DFT (PBEsol) run on OH-terminated α-cristobalite SiO₂(101) with 4.9 single Si-OH groups per nm², band of the symmetric Hf-C stretch of CH bonded to two C and Hf (mixed with the skeletal bend at N bonded to two C and Hf; skeletal bend at HfH bonded to five C, N and O; 2 modes per cell) at the reacting site after the step O-Hf(C5H5)(NMe2)2* → O-HfH(C5H5)(NMe2)* + MeN=CH2 (earlier: HfCp(NMe2)3 binds at O-H and loses NMe2 as HNMe2), 1.6 nm² cell (remark: such values missed their lab check in r2SCAN+rVV10; the product may have lower forms; less sure, as it couples to atoms that were held) finished: harmonic wavenumber (intensity-weighted mean) = 304 cm-1
RPBE run on diamond-cubic germanium (space group Fd3̄m), Oᵢ, at the measured lattice, charge 0, C1 but nearly C2 symmetry, local vibrational mode: the highest of 2, an asymmetric Ge-O-Ge stretch finished: harmonic wavenumber (64-site cell, one k-point) = 775 cm-1
RPBE at r²SCAN's lattice run on monoclinic hafnium oxide, B(Hf), charge -1, C1 symmetry, local vibrational mode: the highest of 3 (remark: its lab check passed, but had no case like this) finished: harmonic wavenumber = 1278 cm-1
r²SCAN+rVV10 run on H-terminated Si₀.₅Ge₀.₅(100)-(2×1) (one H per dimer atom), band of the Si-H stretch of SiH bonded to three Ge (one mode per cell) at the reacting site before the step Si-H* + SiMe3(NMe2) → Si-SiMe3* + HNMe2, 1.2 nm² cell (remark: one random arrangement of the alloy) finished: harmonic wavenumber = 2159 cm-1, anharmonic wavenumber (Morse estimate) = 2077 cm-1, harmonic wavenumber with D in place of H = 1553 cm-1
DFT (PBEsol) run on β-Si₃N₄(0001) with surface densities of 6.0 nm⁻² for NH₂ and 6.0 nm⁻² for NH, band of the Si-N stretch of NH2 bonded to Si (mixed with the motion of the slab's own bonds; 2 modes per cell) at the reacting site before the step N-H* + SiMe3(NMe2) → N-SiMe2(NMe2)* + CH4, 1.5 nm² cell (remark: such values missed their lab check in r2SCAN+rVV10) finished: harmonic wavenumber (intensity-weighted mean) = 827 cm-1
ωB97X-D3(BJ) run on gaseous IrI(CO), name: carbonyliodoiridium (remark: a ground state's spin is unsure) finished: harmonic wavenumber (mode 1 of 6 in ascending order) = 20 cm-1, harmonic wavenumber (mode 2 of 6 in ascending order) = 208 cm-1, harmonic wavenumber (mode 3 of 6 in ascending order) = 406 cm-1, harmonic wavenumber (mode 4 of 6 in ascending order) = 411 cm-1, harmonic wavenumber (mode 5 of 6 in ascending order) = 490 cm-1, harmonic wavenumber (mode 6 of 6 in ascending order) = 2157 cm-1
r2SCAN meta-GGA run on rutile germanium dioxide (space group P4₂/mnm), Hᵢ, charge +1, Cs symmetry, local vibrational mode: the highest of 4, mainly a stretch of O-H (remark: rough, as the stretch pulls hard on its neighbours) finished: harmonic wavenumber = 3291 cm-1, harmonic wavenumber (D in place of the defect's H) = 2397 cm-1, harmonic wavenumber (¹⁸O in place of ¹⁶O at an O 0.99 Å from the defect's H) = 3281 cm-1
HSE06 at r²SCAN's lattice run on diamond cubic silicon, Te(Si)-Oᵢ complex, charge 0, Cs symmetry, local vibrational mode: the 2nd highest of 2, mostly of atoms other than the defect's O finished: harmonic wavenumber (64-site cell, one k-point) = 647 cm-1